{"compound": "CoLa₂NiO₅", "space_group": "No. 2", "method": "MACE-MPA-0 (machine-learned potential)", "energy of mixing from La2Ni2O5 and La2Co2O5 in the C2/c structure [meV/atom]": -4.429}